{"compound": "hexagonal Ba3In5", "space_group": "#194", "system": "gallium on the indium site (3-fold site), sublattice concentration 1/20", "method": "hybrid DFT (HSE06)", "substitution energy E_sub [eV]": 0.18}
{"compound": "orthorhombic Ba4Mg4AsP3O2", "space_group": "#38", "method": "DFT-LDA", "remark": "doubtful: it includes the strain energy of another functional's geometry", "ΔHf [eV atom⁻¹]": -1.65}